Computed values

PET-OMat-S (machine-learned potential) predicts that Sc4NbCo5 (P4/mmm) has a shear modulus (Hill average) of 53.82 GPa, a Young's modulus (Hill average) of 140.0 GPa, an elastic constant C11 of 189.7 GPa, an elastic constant C12 of 86.23 GPa, an elastic constant C13 of 79.97 GPa and an elastic constant C33 of 181.7 GPa. DFT-PBEsol gives Al3Co3NbTa2Li3 (Imm2) a shear modulus (Hill average) of 106.7 GPa, a Young's modulus (Hill average) of 262.1 GPa, a highest zone-centre vibration of the computed cell of 516.5 cm⁻¹, an energy of mixing from LiTaCoAl and LiNbCoAl in the F-43m structure of -0.299 meV/atom, a Poisson's ratio (Hill average) of 0.229 and a longitudinal speed of sound in a polycrystal of 6.174 km/s. PET-OMAD-S (machine-learned potential) gives Lu2La2Te2SeS (P2/m) a shear modulus (Hill average) of 20.10 GPa, a Young's modulus (Hill average) of 54.25 GPa, a highest zone-centre vibration of the computed cell of 283.1 cm⁻¹, an energy of mixing from La4Te2SeS and Lu4Te2SeS in the P2/m structure of 30.71 meV/atom, a Poisson's ratio (Hill average) of 0.350 and a longitudinal speed of sound in a polycrystal of 3.353 km/s. PET-OMat-S (machine-learned potential) predicts that BiSr4Br5 (C2/m) has a shear modulus (Hill average) of 5.71 GPa, a Young's modulus (Hill average) of 13.91 GPa, a Poisson's ratio (Hill average) of 0.219, a longitudinal speed of sound in a polycrystal of 2.016 km/s, a transverse speed of sound in a polycrystal of 1.210 km/s and an elastic Debye temperature of 115.7 K. PET-MAD-S 1.6 (machine-learned potential) predicts that Al3AgAs2Se2 (P-4m2) has a shear modulus (Hill average) of 28.03 GPa, a Young's modulus (Hill average) of 72.93 GPa, an elastic constant C11 of 108.8 GPa, an elastic constant C12 of 25.24 GPa, an elastic constant C13 of 47.52 GPa and an elastic constant C33 of 91.11 GPa. SevenNet-l3i5 (machine-learned potential) gives Y2HfP3 (I4/mmm) a shear modulus (Hill average) of 49.87 GPa, a Young's modulus (Hill average) of 128.4 GPa, an elastic constant C11 of 157.9 GPa, an elastic constant C12 of 80.32 GPa, an elastic constant C13 of 53.72 GPa and an elastic constant C33 of 214.1 GPa. EAM (force field) gives Ta2W5 (R-3m) a shear modulus (Hill average) of 126.5 GPa, a Young's modulus (Hill average) of 328.1 GPa, an elastic constant C11 of 446.9 GPa, an elastic constant C12 of 188.4 GPa, an elastic constant C13 of 177.7 GPa and an elastic constant C33 of 443.8 GPa. PET-OMat-S (machine-learned potential) predicts that Ir5Ta4Hf (P4/mmm) has a shear modulus (Hill average) of 85.79 GPa, a Young's modulus (Hill average) of 230.8 GPa, an elastic constant C11 of 380.6 GPa, an elastic constant C12 of 166.3 GPa, an elastic constant C13 of 179.7 GPa and an elastic constant C33 of 433.0 GPa. PET-OMAD-S (machine-learned potential) gives Sr3Zn6Ga3PbGe2 (Fmm2) a shear modulus (Hill average) of 30.51 GPa, a Young's modulus (Hill average) of 77.20 GPa, a highest zone-centre vibration of the computed cell of 222.6 cm⁻¹, an energy of mixing from SrZn2GaGe and SrZn2GaPb in the I4mm structure of 0.496 meV/atom, a Poisson's ratio (Hill average) of 0.265 and a longitudinal speed of sound in a polycrystal of 3.816 km/s. PET-OMat-S (machine-learned potential) gives Pt3NiS4 (Fmmm) a shear modulus (Hill average) of 36.47 GPa, a Young's modulus (Hill average) of 99.39 GPa, a highest zone-centre vibration of the computed cell of 443.1 cm⁻¹, an energy of mixing from PtS and NiS in the P42/mmc structure of 12.25 meV/atom, a Poisson's ratio (Hill average) of 0.363 and a longitudinal speed of sound in a polycrystal of 4.383 km/s. rigid-ion Morse (force field) predicts that CaSrGeO4 (Cmcm) has a shear modulus (Hill average) of 69.22 GPa, a Young's modulus (Hill average) of 179.0 GPa, a highest zone-centre vibration of the computed cell of 923.3 cm⁻¹, an energy of mixing from Ca2GeO4 and Sr2GeO4 in the I4/mmm structure of 16.88 meV/atom, a Poisson's ratio (Hill average) of 0.293 and a longitudinal speed of sound in a polycrystal of 6.852 km/s. DFT-PBEsol predicts that Al3GaBAs5 (R3m) has a shear modulus (Hill average) of 43.08 GPa, a Young's modulus (Hill average) of 109.0 GPa, an elastic constant C11 of 135.1 GPa, an elastic constant C12 of 48.15 GPa and an elastic constant C13 of 40.91 GPa.